First-principles data

Crystal  Functional  Remark  Distance to the nearest W atom (at the easiest hop's saddle) [Å]  Height above the clean surface's outermost atom (at the easiest hop's saddle) [Å]  Bader charge (at the easiest hop's saddle) [e]  Magnitude of its Hirshfeld spin moment (at the easiest hop's saddle) [μB]
single tungsten adatom on tungsten (110) with zirconium on a quarter of the top-layer lattice sites  r2SCAN+rVV10  the added element's arrangement is assumed  2.29  1.66  -0.34  0.30